1. O vacancy with added 2 F near the interface of SiO2 on the polar faces of 4H-SiC, 0.7 Å into the amorphous SiO2 from interface 2, the C face, (000-1), of 4H-SiC against SiO2: HISS (remark: one site in one model; not checked against measurements) passivation reaction energy (negative if exothermic) exchanging atoms with F2 molecules (Fermi level at mid-gap of 4H-SiC) -7.42 eV, passivation reaction energy (negative if exothermic) from 2 HF, releasing H2 (Fermi level at mid-gap of 4H-SiC) -1.34 eV